Calculated properties

According to HSE, Fr2LiPd3F12 (R-3m) has a theoretical band gap E_g of 2.09 eV.